DFT results

crystal, space group, theory, result
Y2PdCu3, "Fmmm, orthorhombic", r2SCAN meta-GGA, field gradient Vzz (Pd) 8.77 ×10²¹ V/m²; field gradient's asymmetry (Pd) 0.33; quadrupole coupling size (Pd) 140 MHz; highest NQR line (Pd) 41.2 MHz
GePTe, "Pnna, orthorhombic", r2SCAN+rVV10, theoretical least direct gap with spin-orbit coupling 1.24 eV